Computed values

P on Si's site near the interface of nitrided SiO2 on 4H-SiC(11-20), 2.2 Å into the 4H-SiC from interface 1 by HSE06 (remark: one site in one model; one charge is only metastable; this method missed its lab check) -> trap energy ET − EV for the +1/-1 transition, with EV of 4H-SiC 3.41 eV